Compound & Space group & Theory & net magnetization [μB per atom] \\
\hline
Mg$_{2}$PtGa intermetallic & Fm$\bar{3}$m, no. 225 & DFT-r2SCAN & 0.00 \\
VMnFe$_{2}$Co$_{2}$ intermetallic & P3m1, no. 156 & DFT-PBE & 1.39 \\
Th$_{5}$Ge$_{3}$ (thorium germanide) & P6$_{3}$/mcm, no. 193 & DFT-r2SCAN & 0.00 \\
KMgAlF$_{6}$ (potassium magnesium aluminum fluoride) & Imma, no. 74 & DFT-r2SCAN & 0.00 \\